Calculated properties

Within PBEsol, K<sub>4</sub>SnTe<sub>4</sub> (space group P-43m) is found to have a computed minimum direct energy gap of 0.853 eV.